First-principles data

## aluminate sodalite Cd$_{4}$Al$_{6}$O$_{12}$S
DFT-r2SCAN results
specific heat capacity at constant volume c$_{V}$ (T = 298 K): 0.486 J g⁻¹ K⁻¹

## Mo3NiB3 [Cmcm]
DFT-r2SCAN results
resistivity temperature coefficient α at 300 K: 0.43 % per K
specific electrical resistance at 77 K: 1.8 μΩ·cm
300 K resistivity of a 8 nm line along the most conductive of the three axes: 34 μΩ·cm
300 K current-weighted mean free path of conduction electrons: 6.8 nm
τ$_{Drude}$ (300 K): 14 fs
electronic contribution to the thermal conductivity at 300 K (Wiedemann–Franz law): 31 W/(m K)

## CsMo3Se3 [P63/m], electrons
r2SCAN+SOC results
remark: The undoped crystal's own electrons and holes change the coefficient by 10 μV/K or more up to 10²⁰ per cm³ at 300 K, up to 10²⁰ at 600 K and up to 10²¹ at 900 K, and the second set's often at heavier doping and lower temperature too. Those values hang on the gap, and on giving electrons and holes the same relaxation time. r2SCAN usually makes a gap too narrow. HSE06 gives these bands a gap of 0.02 eV
thermoelectric power (TEP) at 600 K with doping of 1e+18 per cubic centimetre: -3 μV K⁻¹
thermoelectric power (TEP) at 600 K with doping of 1e+19 per cubic centimetre: -3 μV K⁻¹
thermoelectric power (TEP) at 600 K with doping of 1e+20 per cubic centimetre: -7 μV K⁻¹
thermoelectric power (TEP) at 600 K with doping of 1e+21 per cubic centimetre: -13 μV K⁻¹

## BaYCuTe$_{3}$ [No. 63]
r2SCAN+rVV10 results
average frequency weighted by the Ba partial VDOS: 78 cm⁻¹
average frequency weighted by the Y partial VDOS: 131 cm⁻¹
average frequency weighted by the Cu partial VDOS: 101 cm⁻¹
average frequency weighted by the Te partial VDOS: 103 cm⁻¹

## Er(OH)$_{2}$Cl [No. 11], mobile holes (h⁺)
r2SCAN+SOC results
thermoelectric power (TEP) at 900 K with doping of 1e+18 per cubic centimetre: 749 μV K⁻¹
thermoelectric power (TEP) at 900 K with doping of 1e+19 per cubic centimetre: 551 μV K⁻¹
thermoelectric power (TEP) at 900 K with doping of 1e+20 per cubic centimetre: 355 μV K⁻¹
thermoelectric power (TEP) at 900 K with doping of 1e+21 per cubic centimetre: 177 μV K⁻¹

## CaAu2F8 [P4/mcc]
DFT-r2SCAN results
highest LO frequency of the IR-active modes: 642 cm⁻¹

## beta-copper thiocyanate [No. 186], mobile holes (h⁺)
r2SCAN+SOC results
thermoelectric power (TEP) at 300 K with doping of 1e+18 per cubic centimetre: 546 μV K⁻¹
thermoelectric power (TEP) at 300 K with doping of 1e+19 per cubic centimetre: 351 μV K⁻¹
thermoelectric power (TEP) at 300 K with doping of 1e+20 per cubic centimetre: 174 μV K⁻¹
thermoelectric power (TEP) at 300 K with doping of 1e+21 per cubic centimetre: 55 μV K⁻¹

## GeTe$_{2}$F$_{12}$ [No. 58]
DFT-r2SCAN results
remark: without LO-TO splitting
highest-frequency Γ mode without LO–TO splitting: 695 cm⁻¹